We ran r2SCAN meta-GGA on a Ga atom (neighbours O at 1.79, 1.85 and 1.89 Å; H at 1.61 Å; nearest metal Ga at 2.99 Å; 1.61 Å from the defect) at an O vacancy holding one H (charge +1; as H on metal; the missing O was bonded to 1 In, 1 Ga and 2 Zn; nearest metals Ga at 1.9 Å, Zn at 2.3 Å, Zn at 2.4 Å, In at 2.5 Å and Zn at 3.2 Å) in amorphous InGaZnO4 (remark: not checked against measurements; a learned potential made the glass; without the cell's charged background, about 0.2 eV higher per unit of positive charge; with the core hole its sign may differ) and found that its initial-state Ga 1s binding-energy shift (relative to its element's mean in the defect-free film) is 0.12 eV and its initial-state Ga 1s binding-energy shift (relative to the same atom without the defect) is 0.23 eV.

We ran r2SCAN meta-GGA on a Ga atom (bonded to 5 O; 2.44 Å from the defect) at interstitial H (charge +1; as a hydroxyl; nearest metals Ga at 2.4 Å, Ga at 2.5 Å, Ga at 3.0 Å, Ga at 3.3 Å and Ga at 3.4 Å) in Ga$_{2}$O$_{3}$ (amorphous) (remark: not checked against measurements; a learned potential made the glass; without the cell's charged background, about 0.2 eV higher per unit of positive charge; with the core hole its sign may differ) and found that its initial-state Ga 1s binding-energy shift (relative to its element's mean in the defect-free film) is 0.36 eV and its initial-state Ga 1s binding-energy shift (relative to the same atom without the defect) is 0.45 eV.

We ran r2SCAN meta-GGA on a Ga atom (bonded to 4 O; 3.03 Å from the defect) at an O vacancy holding two H (charge +2; as one H on metal and a hydroxyl; the missing O was bonded to 1 In, 2 Ga and 1 Zn; nearest metals Zn at 1.8 Å, In at 2.0 Å, Ga at 2.4 Å, Ga at 2.8 Å and Ga at 3.2 Å) in amorphous phase of In-Ga-Zn-O with 1:2:1 cation stoichiometry (remark: not checked against measurements; a learned potential made the glass; includes a lasting rearrangement of the glass; without the cell's charged background, about 0.2 eV higher per unit of positive charge; with the core hole its sign may differ) and found that its initial-state Ga 1s binding-energy shift (relative to its element's mean in the defect-free film) is -0.12 eV and its initial-state Ga 1s binding-energy shift (relative to the same atom without the defect) is 0.07 eV.

We ran r2SCAN meta-GGA on a Ga atom (neighbours O at 1.81, 1.86 and 1.97 Å; H at 1.56 Å; nearest metal Zn at 2.87 Å; 1.56 Å from the defect) at an O vacancy holding two H (charge 0; as two H on metals; the missing O was bonded to 2 Ga and 1 Zn; nearest metals Ga at 1.9 Å, Zn at 1.9 Å, Ga at 2.2 Å, Ga at 2.8 Å and In at 3.6 Å) in amorphous In-Ga-Zn oxide (In:Ga:Zn = 2:1:1) (remark: not checked against measurements; a learned potential made the glass; includes a lasting rearrangement of the glass; with the core hole its sign may differ) and found that its initial-state Ga 1s binding-energy shift (relative to its element's mean in the defect-free film) is 0.46 eV and its initial-state Ga 1s binding-energy shift (relative to the same atom without the defect) is 0.17 eV.

When a Ga atom (neighbours O at 1.85, 1.91 and 1.91 Å; H at 1.60 Å; nearest metal Zn at 2.84 Å; 1.6 Å from the defect) at an O vacancy holding one H (charge +1; as H on metal; the missing O was bonded to 1 Ga and 3 Zn; nearest metals Ga at 1.7 Å, Zn at 2.1 Å, Zn at 2.4 Å, Zn at 2.8 Å and Zn at 3.3 Å) in amorphous phase of In-Ga-Zn-O with 1:3:6 cation stoichiometry is calculated with r2SCAN meta-GGA (remark: not checked against measurements; a learned potential made the glass; without the cell's charged background, about 0.2 eV higher per unit of positive charge; with the core hole its sign may differ), the initial-state Ga 1s binding-energy shift (relative to its element's mean in the defect-free film) is 0.61 eV and the initial-state Ga 1s binding-energy shift (relative to the same atom without the defect) is 0.30 eV.

We ran r2SCAN meta-GGA on a Ga atom (bonded to 4 O; to 5 O without the defect; 2.25 Å from the defect) at an O vacancy holding one H (charge +1; as H on metal; the missing O was bonded to 2 In and 2 Ga; nearest metals Ga at 2.0 Å, In at 2.1 Å, Ga at 2.3 Å, In at 2.7 Å and Ga at 3.3 Å) in amorphous In-Ga oxide (In:Ga = 3:1) (remark: not checked against measurements; a learned potential made the glass; without the cell's charged background, about 0.2 eV higher per unit of positive charge; with the core hole its sign may differ) and found that its initial-state Ga 1s binding-energy shift (relative to its element's mean in the defect-free film) is 0.28 eV and its initial-state Ga 1s binding-energy shift (relative to the same atom without the defect) is 0.37 eV.

When a Ga atom (neighbours O at 1.84, 1.84 and 1.84 Å; H at 1.64 Å; nearest metal Zn at 2.97 Å; 1.64 Å from the defect) at an O vacancy holding two H (charge 0; as two H on metals; the missing O was bonded to 2 In, 1 Ga and 1 Zn; nearest metals In at 1.6 Å, Ga at 1.8 Å, Zn at 2.7 Å, In at 3.3 Å and Ga at 3.8 Å) in amorphous phase of In-Ga-Zn-O with 1:3:2 cation stoichiometry is calculated with r2SCAN meta-GGA (remark: not checked against measurements; a learned potential made the glass; the structure isn't a minimum in HSE06; includes a lasting rearrangement of the glass; with the core hole its sign may differ), the initial-state Ga 1s binding-energy shift (relative to its element's mean in the defect-free film) is 0.10 eV and the initial-state Ga 1s binding-energy shift (relative to the same atom without the defect) is 0.51 eV.

When a Ga atom (bonded to 5 O; to 4 O without the defect; 3.82 Å from the defect) at interstitial H (charge -1; as a hydroxyl; nearest metals Ga at 2.4 Å, In at 2.5 Å, In at 2.8 Å, Ga at 2.9 Å and Ga at 3.0 Å) in amorphous ternary oxide containing indium and gallium in a mole ratio of 1 to 2 is calculated with r2SCAN meta-GGA (remark: not checked against measurements; a learned potential made the glass; it may ionize in a larger cell; metals trap two of the electrons, and in HSE06 such forms are almost never as stable as charge +1; without the cell's charged background, about 0.2 eV higher per unit of positive charge; with the core hole its sign may differ), the initial-state Ga 1s binding-energy shift (relative to its element's mean in the defect-free film) is -0.05 eV and the initial-state Ga 1s binding-energy shift (relative to the same atom without the defect) is 0.01 eV.